{"compound": "MnFe2Co3", "space_group": "P-3m1", "system": "(01-12) surface", "method": "r²SCAN", "surface energy σ [J/m²]": 2.71}
{"compound": "MgSc2O4", "space_group": "Fd-3m", "system": "(100) surface", "method": "r²SCAN", "adsorption energy of intact H2 (r²SCAN) [eV]": -0.12}
{"compound": "1T-RhTe2", "space_group": "P-3m1", "method": "r2SCAN+rVV10", "formation enthalpy [eV per atom]": -0.44}
{"compound": "scandium(III) sulfide", "space_group": "Cm, no. 8", "method": "r2SCAN+rVV10", "G [GPa]": 41, "elastic modulus [GPa]": 102}
{"compound": "W3Al4N8", "space_group": "P6_3/mmc, no. 194", "system": "(10-10)-oriented surface", "method": "r²SCAN", "surface energy σ [J/m²]": 1.97}
{"compound": "CaGd3Tb4N8", "space_group": "R-3m", "system": "neutral N vacancy", "method": "r²SCAN", "remark": "4f moments left out", "total magnetic moment difference (cell with one vacancy minus perfect cell) [μB]": 2.78}
{"compound": "IrAl36B11N48", "space_group": "P1, no. 1", "method": "r²SCAN", "average volume per atom [Å³ per atom]": 9.7}
{"compound": "CrMnBaCsN4", "space_group": "Pbcm, no. 57", "method": "r²SCAN", "average volume per atom [Å³ per atom]": 17.6}
{"compound": "AlPt2Li", "space_group": "I4/mmm, no. 139", "system": "(101)-oriented surface", "method": "r2SCAN+rVV10", "surface energy σ [J/m²]": 1.99}
{"compound": "Cd15PtGe8Si8P32", "space_group": "P-4, no. 81", "method": "r2SCANh", "density [g/cm3]": 4.43}
{"compound": "CsCuSnSe3", "space_group": "C2/c", "method": "r2SCAN+rVV10", "B_0 [GPa]": 28}
{"compound": "vacancy-ordered double perovskite cesium hafnium chloride", "system": "S(Cl) defect", "method": "the study of a defect (r2SCAN+rVV10, against HSE06's band edges)", "ΔE_f of the defect at midgap under optimal growth conditions for its formation [eV]": 1.35}